Computed values

Formula & Symmetry & Method & Formation energy [eV atom⁻¹] \\
\hline
Pd2AgZn & P4/mmm, No. 123 & PET-OMat-S (machine-learned potential) & -0.36 \\